## IGZO (InGaZnO4) in #10, selenium on the oxygen site, Ga and Zn ordered in rows, charge +3, spin 1/2, on the O site with 1 Ga and 3 In at a mean 2.15 Å, about C1 symmetry, nucleus: In with 6 O at 2.14 to 2.22 Å, 4.19 Å from the atom with the most spin
HSE06 results
remark: this charge is never the stable one
indium-115 quadrupole coupling constant eQV_zz/h: 130 MHz
asymmetry parameter η: 0.21
Voronoi spin population of the atom: 0.008 electrons
spin-up minus spin-down s occupation in the atom's PAW sphere: 0.002 electrons
l = 1 component of the spin population in the atom's PAW sphere: 0.004 electrons
d-orbital spin population in the atom's PAW sphere: 0.005 electrons